wurtzite AlN (P63mc), Y on Al's site next to Zn on Al's site, charge -1, atom: Y with 5 N at 2.15 to 2.99 Å, part of the defect by PBEsol ΔSCF on r2SCAN geometries (remark: such values missed their lab check, which had only other elements) → Y 3d core-level shift with respect to Y_Al in the 0 charge state -0.60 eV
alpha-Al2O3 (R-3c), Mg on Al's site next to Y on Al's site, charge -1, atom: Y with 6 O at 2.04 to 2.31 Å, part of the defect by r2SCAN ΔSCF (remark: such values missed their lab check, which had only other elements) → Y 3d core-level shift with respect to Y_Al in the 0 charge state -0.53 eV, Y 3d initial-state CLS vs. Y_Al (q = 0) -0.55 eV, final-state relaxation contribution to the Y 3d BE shift (reference: Y on the Al sublattice at charge 0) 0.02 eV